DFT results

| compound | system | functional | remark | result |
|---|---|---|---|---|
| HNMe2 adsorbed on fluorinated α-Al2O3(0001), with 15.3 bridging F per nm² | non-dissociative adsorption, θ = 0.73 nm⁻² | rev-vdW-DF2//r2SCAN+rVV10 | not checked against measurements | Ead (negative values indicate attraction to the surface) -0.23 eV |
| amorphous mixed oxide of indium, gallium and zinc in the atomic proportions 1:3:2 | O atom (bonded to 3 Ga and 1 Zn; 3.27 Å from the defect) at interstitial H (charge -1; as a hydroxyl; nearest metals Zn at 2.3 Å, Ga at 2.4 Å, Ga at 2.4 Å, In at 2.8 Å and In at 3.2 Å) | LAK on r2SCAN geometries | such values missed their lab check; a learned potential made the glass; metals trap two of the electrons, and in HSE06 such forms are almost never as stable as charge +1; includes a lasting rearrangement of the glass | ¹⁷O quadrupolar coupling constant C_Q -2.57 MHz |
| a-In-Ga-Zn-O (In:Ga:Zn = 5:1:6) containing an H_i defect | charge state -1, H bonded to Zn (1.56 Å) and In (2.03 Å), closest O 2.35 Å away from H | r2SCAN | a learned potential made the glass; this method's wavenumbers just missed their lab check | highest harmonic wavenumber of H 1815 cm^-1; H Bader charge -0.41 e |
| Sc(MeCp)3 adsorbed on Al/Sc-terminated Al3Sc(111) | - | rev-vdW-DF2 | - | d_min(C–Sc), adsorbate C to surface Sc 2.52 Å; d_max(Sc-C) within the adsorbate 2.56 Å; longest C-C bond length in the adsorbate 1.50 Å |